Simulation summary

With r2SCAN+rVV10, we obtain for TlRe3Te4Cl2 (P-1) a density of 8.49 g/cm3, an E_compound − E_competing phases of -2 meV per atom and an E_coh of 4.40 eV/atom.
Calculations on BaPdPb₃ (I4mm, No. 107) with DFT (r2SCAN) yield a net magnetic moment μ of 0.0 Bohr magnetons per atom.
With DFT (r2SCAN), we obtain for a LuPd₂Si₂(1 0 1) slab (I4/mmm, No. 139) a surface energy per unit area of 1.6 J/m2.
With r2SCAN+rVV10, we obtain for Pb5I2F8 (R3m) a mean atomic volume of 20 Å^3/atom.
With r2SCAN+rVV10, we obtain for Cs₂ScInF₆ (Fm-3m, No. 225) a formation energy per atom of -3.3 eV/atom.
With optB86b-vdW, we obtain for RbCa(OH)₃ (R3, No. 146) a formation energy per atom of -1.7 eV/atom.
With DFT (r2SCAN), we obtain for Li₂MgSiO₄ (P2/m, No. 10) a formation energy per atom of -2.7 eV/atom.
Calculations on NaSi₂O₄(OH) (P1, No. 1) with DFT (r2SCAN) yield a computed band-gap energy of 5.5 eV.
Calculations on Cs₂NaI₇ (I4/mmm, No. 139) with r2SCAN+rVV10 yield a mean atomic volume of 48 Å^3/atom.
With DFT (r2SCAN), we obtain for MgMnAl (Imma, No. 74) a maximum magnetic moment on an individual atom of 3.51 Bohr magnetons, a net magnetization of 0.00 T, an absolute spin polarisation at the Fermi level of 0.0 % and a min(E_non-FM) − E_FM of -17.1 meV per magnetic atom.
With hybrid DFT (HSE06), we obtain for LiBaP₇ (Ama2, No. 40) a computed smallest valence-to-conduction band separation at the same k-point of 2.20 eV.
Calculations on LiCr₂O₄ (P2₁/c, No. 14) with DFT (r2SCAN) yield a net magnetic moment μ of 0.7 Bohr magnetons per atom.
With DFT-PBEsol, we obtain for Na₂Ca₃Sb₄ (P2₁/c, No. 14) a computed band-gap energy of 0.4 eV.
Calculations on Co₂OCl₂ (Fddd, No. 70) with r2SCAN+U yield a density of 4.13 g/cm3.
With DFT (r2SCAN), we obtain for Mn6Ir2N (C2/m) a maximum magnetic moment on an individual atom of 3.77 Bohr magnetons, a net magnetization of 0.79 T, an absolute spin polarisation at the Fermi level of 2 % and a min(E_non-FM) − E_FM of -321 meV per magnetic atom.
With hybrid DFT (HSE06), we obtain for RbAuI₃ (C2/m, No. 12) a computed smallest valence-to-conduction band separation at the same k-point of 0.94 eV.